DFT results

Li2MnIrO6 (space group #5) by r2SCAN+U → mean Bader basin volume (Li) 3.0 Å³, mean Bader basin volume (Mn) 6.6 Å³, mean Bader basin volume (Ir) 10.7 Å³, mean Bader basin volume (O) 13.4 Å³
Sr(OH)I (space group #12) by r2SCAN with spin–orbit coupling → valence spin splitting 0.00 meV, valence spin splitting coefficient α 0.00 eV Å, conduction spin splitting 0.00 meV, conduction spin splitting coefficient α 0.00 eV Å
K2SeO4 (space group #62) by DFT (r2SCAN) (remark: elastically unstable) → density 3.10 g/cm³ [experimental value: density 3.07 g/cm³ (298 K)]
Li2Np2VS6 (space group #12) by DFT (r2SCAN) → magnetisation 0.45 T
FeNi3Pt (space group #2) by DFT (r2SCAN) → states at the Fermi level per eV per atom of its element (Fe 3d) 0.56, states at the Fermi level per eV per atom of its element (Ni 3d) 0.88, states at the Fermi level per eV per atom of its element (Pt 5d) 0.47
RbPb2P5O15 (space group #7) by DFT (r2SCAN) → theoretical band gap 4.87 eV
PuRu2SiC (space group #63) by DFT (r2SCAN) → states at Fermi level with spin-orbit coupling 0.85 per eV per atom
La2Al2Si (space group #63) by DFT (r2SCAN) → shear modulus 47.5 GPa, Young's modulus 116 GPa, Poisson ratio 0.22, density 4.67 g/cm³, hydrostatic bulk modulus 68.2 GPa, universal anisotropy index 0.22
TiTa2AlC2 (space group #194) by DFT (r2SCAN) → mean Bader basin volume (Ti) 7.9 Å³, mean Bader basin volume (Ta) 14.9 Å³, mean Bader basin volume (Al) 16.5 Å³, mean Bader basin volume (C) 11.7 Å³
Tl2CaO4 (space group #63) by DFT (r2SCAN) → electron mass (along c) 0.16 m_e, electron mass (along b) 0.25 m_e, electron mass (along a) 0.26 m_e
KIrGe (space group #129) by DFT (r2SCAN) → states at Fermi level with spin-orbit coupling 0.16 per eV per atom
KSO3Cl (space group #164) by DFT (r2SCAN) → energy above hull 5 meV/atom, cohesive energy 3.88 eV/atom, density 2.12 g/cm³